DFT results

When cesium calcium telluride (Cs₂CaTe₂) (Ibam) is calculated with r2SCAN+rVV10, the density is 3.80 g/cm³, the energy above competing phases is 46 meV/atom and the cohesive energy is 3.24 eV/atom.

We ran r²SCAN on ZrVO₃(PO₄) (P2₁3) and found that its density is 2.90 g/cm³, its energy above competing phases is -6 meV/atom and its cohesive energy is 6.24 eV/atom.